{"formula": "IrSi", "sg": "Pnma", "case": "In on Ir's site, rich limits set by the pure elements or spontaneous vacancies, ignoring other compounds", "xc": "r2SCAN", "remark": "not checked against measurements", "defect formation energy of dissolved In, Ir-rich chemical potentials, bulk In reference [eV]": 1.81, "defect formation energy of dissolved In, Si-rich chemical potentials, bulk In reference [eV]": 0.34}
{"formula": "Ru2Al3", "sg": "I4/mmm", "case": "point defect Mg_Al, most stable of the symmetry-inequivalent sites", "xc": "RPBE on r2SCAN geometries", "remark": "not checked against measurements", "Mg impurity formation energy, referenced to bulk Mg and bulk Al [eV]": 1.33}
{"formula": "Mo2N (dimolybdenum nitride)", "sg": "I41/amd", "case": "vanadium interstitial", "xc": "PBEsol on r2SCAN geometries", "remark": "not checked against measurements; the host's order may not be its lowest; the perfect host can distort, which makes this less sure", "dissolution energy of V, referenced to bulk V [eV]": 4.86}
{"formula": "TiN (titanium nitride)", "sg": "Fm-3m", "case": "point defect P_i, ground-state site, kick-out geometry with P on the N site, P neighbors: 6 Ti and 2 N, matrix N shifted off-lattice, P source gas: P2", "xc": "r2SCAN", "remark": "not checked against measurements; the small cell strains the interstitial, raising its energy", "E_sol (no ZPE) [eV]": 7.44, "ZPE-corrected solution energy [eV]": 7.50}
{"formula": "Pd2Si (palladium silicide)", "sg": "P-62m", "case": "point defect W_Pd, most stable of the symmetry-inequivalent sites", "xc": "r2SCAN", "remark": "not checked against measurements", "W impurity formation energy, referenced to bulk W and bulk Pd [eV]": 2.41}
{"formula": "palladium interstitial in amorphous HfO2", "case": "charge state +1, E_F at midgap, averaged over the lowest-energy site of each cell", "xc": "r2SCAN", "remark": "not checked against measurements; a learned potential made the glass; the glass settled further in some cells", "E_sol (ref. bulk Pd) [eV]": 1.90, "solution energy relative to a free Pd atom [eV]": -2.19}
{"formula": "TiAl", "sg": "P4/mmm", "case": "Ar trapped at a vacancy of Al, Ar next to 4 Ti and 4 Al, including the vacancy's formation, Ar taken from Ar gas, removed Al referred to the pure element", "xc": "PBEsol on rescaled r2SCAN geometries", "remark": "not checked against measurements; run without spin, though r2SCAN would give the crystal moments", "E_sol (no ZPE) [eV]": 6.27, "zero-point-corrected dissolution energy (zero-point term from r²SCAN) [eV]": 6.30}
{"formula": "a-Zr2Al2O7", "case": "one Ne atom, most stable site in a single supercell, center 2.04 Å from the nearest unperturbed host atom, shortest guest–host distance d(Ne–O) = 2.46 Å", "xc": "PBE0-D3(BJ) on r2SCAN+rVV10 geometries", "remark": "not checked against measurements; a learned potential made the glass; bonds of the glass change", "insertion energy (from the gas phase, negative when bound) [eV]": 0.85}
{"formula": "molybdenum interstitial in amorphous TiSi2O6", "case": "charge state +1, E_F at midgap, averaged over the lowest-energy site of each cell", "xc": "PBEsol on r2SCAN geometries", "remark": "not checked against measurements; a learned potential made the glass", "E_sol (ref. bulk Mo) [eV]": 1.64, "solution energy relative to a free Mo atom [eV]": -5.47}
{"formula": "NbB2 (niobium diboride)", "sg": "P6/mmm", "case": "point defect Pd_B", "xc": "PBEsol on r2SCAN geometries", "remark": "not checked against measurements", "Pd impurity formation energy, referenced to bulk Pd and bulk B [eV]": 2.35}
{"formula": "ScAl", "sg": "Pm-3m", "case": "point defect Re_Sc", "xc": "r2SCAN", "remark": "not checked against measurements", "Re impurity formation energy, referenced to bulk Re and bulk Sc [eV]": 1.77}
{"formula": "NbN (niobium nitride)", "sg": "P-6m2", "case": "one O atom captured by the Nb monovacancy, O coordinated by 2 Nb and 4 N, vacancy formation energy included, O referenced to O2 gas and removed Nb to elemental Nb", "xc": "RPBE on rescaled r2SCAN geometries", "remark": "not checked against measurements", "E_sol (no ZPE) [eV]": 2.81, "zero-point-corrected dissolution energy (zero-point term from r²SCAN) [eV]": 2.87}